Calculated properties

Within PET-OMat-S (machine-learned potential), PtNiIrAl₃ in P4mm is found to have a highest zone-centre vibration of the computed cell of 378.5 cm⁻¹.
Within DFT-PBEsol, InGa₂AlAsP₃ in Cm is found to have a highest zone-centre vibration of the computed cell of 409.4 cm⁻¹ and an energy of mixing from InGa2AlP4 and InGa2AlAs4 in the P-42m structure of 5.269 meV/atom.